{"formula": "bare α-quartz SiO2(0001), closed by siloxane bridges", "case": "band of the N-C stretch of CH3 bonded to N (mixed with the C-C stretch of CH3 bonded to C; N-C stretch of CH2 bonded to C and N; 5 modes per cell) at the reacting site after the step Hf(NEtMe)4 → Hf(NEtMe)3* + NEtMe*, 1.4 nm² cell", "xc": "r²SCAN+rVV10", "remark": "such values missed their lab check in r2SCAN+rVV10; the product may have lower forms", "harmonic wave number of the lowest-energy mode in the band [cm^-1]": 988, "upper end of the band's harmonic frequency range [cm^-1]": 1014}